Calculated properties

hydroxylated (101) surface of α-cristobalite SiO2, 4.9 OH nm⁻², all single silanols, reaction O-Hf(NEtMe)3* + H2 → O-HfH(NEtMe)2* + HNEtMe (co-reactant's ligand exchange; following O-H* + Hf(NEtMe)4 → O-Hf(NEtMe)3* + HNEtMe; the grafted Hf is bonded to one O and one OH of the surface), surface supercell of 1.63 nm²; transition-state theory on RPBE//r²SCAN+rVV10 (remark: r2SCAN+rVV10 missed its lab check on barriers; a lower path may exist; the products lie above the transition state); log10 of the rate of crossing the barrier in s⁻¹ (from the gas at 1 Torr, per free site, 100 °C): -12.6; log10 of the rate of crossing the barrier in s⁻¹ (from the gas at 1 Torr, per free site, 200 °C): -9.2; log10 of the rate of crossing the barrier in s⁻¹ (from the gas at 1 Torr, per free site, 300 °C): -6.9; log10 of the rate of crossing the barrier in s⁻¹ (from the gas at 1 Torr, per free site, 400 °C): -5.4
mono-Cl-terminated Si(100)-(2×1) (one Cl bonded to each dimer atom), etch step (*Ge)2SiCl2 + HCl(g) → (*Ge)SiCl3 + *GeH (HCl breaking the Si-Ge back bond; once the site has reacted with 1 Cl2; Ge in place of two of the site's Si neighbours), cell area 1.18 nm²; transition-state theory on rev-vdW-DF2//r²SCAN+rVV10 (remark: r2SCAN+rVV10 missed its lab check on barriers; a lower path may exist; includes the strain of a crowded layer); log10 of the rate of crossing the barrier in s⁻¹ (from the gas at 1 Torr, per free site, 25 °C): -23.8; log10 of the rate of crossing the barrier in s⁻¹ (from the gas at 1 Torr, per free site, 250 °C): -12.5; log10 of the rate of crossing the barrier in s⁻¹ (from the gas at 1 Torr, per free site, 600 °C): -6.4; log10 of the rate constant of crossing the barrier in s⁻¹ (from the adsorbed state, 25 °C): -17.3